DFT results

*HCOOH → *COOH + *H on Mo(110) predosed with oxygen to 6.2 atoms nm⁻², supercell area of 1.12 nm² by harmonic transition-state theory on rev-vdW-DF2 (remark: this method missed its lab check on clean surfaces' barriers; the layer rearranges into a higher form than its reference, and a lower one may exist; the barrier may be too high, as the path starts above the reactants' lowest state) => log10 of the forward rate coefficient in s⁻¹ at 200 °C 10.6, log10 of the forward rate coefficient in s⁻¹ at 300 °C 11.1, log10 of the forward rate coefficient in s⁻¹ at 400 °C 11.5